r2SCAN+rVV10 gives vacancy-compensated Y-doped ZrO₂ (monoclinic, P21/c) with 12.5% Y on cation sites and 3.12% vacancies on O sites (clamped to the polar phase's (001) plane at 0% biaxial strain, in its own lowest orientation, one quasi-random Zr28Y4O62 cell) a mean Z* of Y of 3.95 e, a mean Z* of Zr of 5.22 e and a mean Z* of O of -2.61 e.